Simulation summary

Formula; Symmetry; Case; lab value; Method; Remark; Valence band maximum below the vacuum level [eV]
(0 1 0)-oriented orthorhombic ordered Ga0.5Al0.5P surface; #26; slab thickness = 20.2 Å; -; PBE; -; 5.45
MnPS3; C2/m; sheet, 1 layer; -; rVV10; not the ground state; 5.43
(11-20)-oriented rhombohedral Al4GaP3As2 surface; #160; slab thickness = 7.9 Å; -; PBEsol; -; 5.48
(1 0 0)-oriented monoclinic ordered Sc0.6Al0.4N surface; #12; slab thickness = 8.8 Å; -; PBEsol; -; 4.04
(0001)-oriented corundum-type In2O3 surface; -; slab thickness = 7.3 Å; In2O3 (Ia-3): ionisation energy = 8.15 eV; PBEsol; -; 6.81
(11-20)-oriented hexagonal CuBaP surface; #194; slab thickness = 8.5 Å; -; PW91; -; 2.56
(0 1 0)-oriented orthorhombic NbFeO4 surface; #65; slab thickness = 6.7 Å; -; PBEsol; not the ground state; 6.05
In3PAsSb; -; (100) film, about 9 Å thick ({100} on the underlying tetragonal axes), with Bi for the outermost As; -; HSE06@PBE; -; 4.52
(0 0 1)-oriented cubic RbBH4 surface; #216; slab thickness = 13.9 Å; -; HSE06; -; 7.50
(11-20)-oriented trigonal SnMgN2 surface; #156; slab thickness = 8.6 Å; -; PBE; -; 5.04
(0 0 1)-oriented MgO surface; -; slab thickness = 12.6 Å; MgO (Fm-3m): ionisation energy = 9.1 eV (UPS); HSE03; -; 6.19
monoclinic GaTe; -; sheet, 2L; GaTe (C2/m): ionisation energy = 4.95 eV; PBE+D3; -; 4.86
InTe; -; sheet; -; LDA; -; 4.98
(1 1 0)-oriented chalcopyrite InCuS2 surface; #122; slab thickness = 3.9 Å; InCuS2 (I-42d): ionisation energy = 5.05 eV; PBE+D3; -; 5.42
Cd2PCl; R3m; (11-20) surface, 6.5 Å film; -; r2SCAN; -; 5.55
orthorhombic BN; #42; sheet, 3L; -; rev-vdW-DF2; -; 5.88